Simulation summary

Within DFT (r2SCAN), Fe3Ni in R-3m is found to have a magnetic moment per atom of 2.27 μB per atom.

Within DFT (r2SCAN), Np3Ir2Ga9 in Imm2 is found to have a magnetic moment per atom of 0.00 μB per atom.

Within PBE0, MgSiF6 in Fm-3m is found to have a magnetic moment per atom of 0.00 μB per atom.

Within DFT (PBE), KNiFeF6 in P42/mmc is found to have a magnetic moment per atom of 0.00 μB per atom.

AlPS4 in P222 was studied in DFT (r2SCAN), where its magnetic moment per atom equals 0.00 μB per atom.

CoReO4 in Cmmm was studied in r2SCAN+U+rVV10, where its magnetic moment per atom equals 0.00 μB per atom.

Within r2SCAN+rVV10, ClO2F in P21/c is found to have a magnetic moment per atom of 0.00 μB per atom.

Within DFT (r2SCAN), Ba3Ag2AuBi3 in Cmcm is found to have a magnetic moment per atom of 0.00 μB per atom.

Cs3Co4O8 in P2 was studied in r2SCAN+U, where its magnetic moment per atom equals 0.07 μB per atom.

Within r2SCAN+U, Fe4V3O12 in P1 is found to have a magnetic moment per atom of 0.89 μB per atom.

Within DFT (r2SCAN), CuAlS2 in Cmmm is found to have a magnetic moment per atom of 0.00 μB per atom.

Mn4NiSn4 in P63/mmc was studied in DFT (r2SCAN), where its magnetic moment per atom equals 0.00 μB per atom.

Within r2SCAN+rVV10, CuAl2PS2 in I-4m2 is found to have a magnetic moment per atom of 0.00 μB per atom.

TlAg3Te2 in P-6 was studied in DFT (PBE), where its magnetic moment per atom equals 0.00 μB per atom.

Within DFT (r2SCAN), MgCr2HfN4 in P2/m is found to have a magnetic moment per atom of 0.00 μB per atom.

Pb2ZnWO6 in R3 was studied in DFT (r2SCAN), where its magnetic moment per atom equals 0.00 μB per atom.

LiAc3SnS7 in P63 was studied in r2SCANh, where its magnetic moment per atom equals 0.00 μB per atom.

LiCuSnF6 in R3 was studied in DFT (r2SCAN), where its magnetic moment per atom equals 0.00 μB per atom.

Within DFT (r2SCAN), ScMgGe in P4/nmm is found to have a magnetic moment per atom of 0.26 μB per atom.

Na5Li(O2)3 in R3m was studied in DFT (r2SCAN), where its magnetic moment per atom equals 0.00 μB per atom.

Within hybrid DFT (HSE06), BiCuGa2Te2 in I-4m2 is found to have a magnetic moment per atom of 0.00 μB per atom.

NaSrAs in P-62m was studied in HSEsol, where its magnetic moment per atom equals 0.00 μB per atom.

Within DFT (r2SCAN), LaNiIn4 in Cmcm is found to have a magnetic moment per atom of 0.00 μB per atom.

Within DFT (r2SCAN), Ti2WAl in Cmcm is found to have a magnetic moment per atom of 0.00 μB per atom.

CoWOF6 in Cmc21 was studied in DFT (PBE), where its magnetic moment per atom equals 0.00 μB per atom.

BaSrHg2O4 in R3m was studied in HSEsol, where its magnetic moment per atom equals 0.00 μB per atom.

Within r2SCAN+U+rVV10, MoCl2 in I4/mmm is found to have a magnetic moment per atom of 0.00 μB per atom.

Mn4FeSb5 in C2221 was studied in DFT (r2SCAN), where its magnetic moment per atom equals 1.74 μB per atom.

NiPd8Al in Cmmm was studied in DFT (PBE), where its magnetic moment per atom equals 0.15 μB per atom.

Within DFT (r2SCAN), Mg2Co3Ni in Cmcm is found to have a magnetic moment per atom of 0.85 μB per atom.

Be2PdS3 in P42/mmc was studied in HSEsol, where its magnetic moment per atom equals 0.00 μB per atom.

TaRuOs in Pnma was studied in DFT (PBE), where its magnetic moment per atom equals 0.00 μB per atom.